Computed values

| compound | system | theory | average length of the stretching bonds [Å] | k∥ (Cartesian, interatomic, along the bond) [eV/Å²] | relative weight of the specified vibration in the band [%] |
|---|---|---|---|---|---|
| α-cristobalite SiO2(101) slab bearing 4.9 single silanols (≡Si-OH) per square nanometer of surface | band of the Si-O stretch of OH bonded to Si (mixed with the bend of OH bonded to Si; motion of the slab's own bonds; 10 modes per cell) at the reacting site before the step O-H* + MoOCl4 → O-MoOCl3* + HCl, cell area 1.6 nm² | r²SCAN+rVV10 | 1.630 | 26.3 | 56 |